DFT results

DFT-PBEsol gives a (110)-oriented film of intermetallic GdAl (thickness of about 8 Å, with substitution of the outermost Al by Ga) a work function of 3.41 eV.
DFT (r2SCAN) gives a neutral Lu vacancy (site 4 of 4) in Sr3Lu4O9 (space group R3) (32-atom cell) a net spin moment of the cell of 3 μB and a largest spin moment on one atom of 0.455 μB.